First-principles data

orthorhombic AuYOSe (Cmme) | MACE-MPA-0 (machine-learned potential) | K$_{0}$ 66 GPa
WRu5 (P-62m) | r2SCAN meta-GGA | lowest optical phonon frequency at Γ (imaginary shown as negative) 137.8 1/cm
trigonal Mo$_{4}$STe$_{7}$ (P3m1), -3% uniaxial deformation along [0001], cell otherwise fixed | r2SCAN meta-GGA | calculated band gap 0.00 eV
WAu5 (R32) | GGA-PBEsol | ρ(300 K) 80.7 μΩ-cm
MgBe4S2Se3 (R3m) | vdW-DF3-opt1 | volume per atom 17.5 Å^3/atom
trigonal intermetallic Pd$_{2}$Mg$_{3}$ (P-3m1) | SG4 | electronic density of states near the Fermi level (within about 0.2 eV) 0.383 states/eV per atom | Voigt–Reuss–Hill shear modulus 31.38 GPa | VRH Young's modulus 82.69 GPa | elastic stiffness constant C$_{11}$ 115.3 GPa | elastic stiffness constant C$_{12}$ 61.34 GPa | elastic stiffness constant C$_{13}$ 46.88 GPa
cubic tin(IV) selenide (Pa-3) | r2SCAN meta-GGA (remark: doubtful) | electronic density of states near the Fermi level (within about 0.4 eV) 0.399 states/eV per atom
hexagonal yttrium scandium copper silicide Y$_{3}$Sc$_{3}$CuSi$_{2}$ (P-62m) | GGA-PBEsol | Voigt–Reuss–Hill shear modulus 34.37 GPa | VRH Young's modulus 89.70 GPa | elastic stiffness constant C$_{11}$ 114.5 GPa | elastic stiffness constant C$_{12}$ 58.25 GPa | elastic stiffness constant C$_{13}$ 61.93 GPa | elastic stiffness constant C$_{33}$ 98.44 GPa
monoclinic ZnHg$_{2}$MgCd$_{2}$S$_{6}$ (Cm) | HSE06 hybrid DFT | calculated minimum direct energy gap 1.851 eV
Ca3GaN (Pm-3m) | r²SCAN+D3(BJ) | ΔE$_{f}$ -0.76 eV atom⁻¹
Mg4ZnSe5 (R3m), +3% uniaxial strain along [1-100], other dimensions held | GGA-PBEsol | lowest optical phonon frequency at Γ (imaginary shown as negative) 32.18 1/cm
orthorhombic Al$_{2}$BaSe$_{2}$Te$_{2}$ (Cccm) | r2SCAN meta-GGA | cell parameter a 6.520 Å | lattice parameter b 11.89 Å | c lattice constant 11.93 Å | crystal density 4.341 g/cm³ | mean NN distance 2.625 Å | minimum first-shell coordination distance d$_{min}$ of Ba 3.530 Å